{"compound": "pentaniobium trisilicide (110)/molybdenum diboride (10-11) interface", "method": "r2SCAN+rVV10", "work of separation [J/m²]": 4.76, "shortest distance across [Å]": 2.15, "contact potential [eV]": -1.05}
{"compound": "La6CoPb2", "space_group": "Fm-3m, #225", "method": "DFT-r2SCAN", "work of adhesion to Mg(0001) by r2SCAN [J/m²]": 1.11, "energy of the interface with Mg(0001) by r2SCAN [J/m²]": 0.14, "wetting ratio with Mg(0001) by r2SCAN": 0.908}
{"compound": "tungsten disulfide (0001)/lead(II) oxide (100) heterojunction", "method": "r2SCAN+rVV10 with HSE06 band edges", "valence offset (film less substrate) [eV]": 0.224, "conduction offset (film less substrate) [eV]": -1.17}
{"compound": "zinc telluride (100)/tellurium trioxide (12-32) heterojunction", "method": "r2SCAN+rVV10 with HSE06 band edges", "valence offset (film less substrate) [eV]": 3.11, "conduction offset (film less substrate) [eV]": 2.00}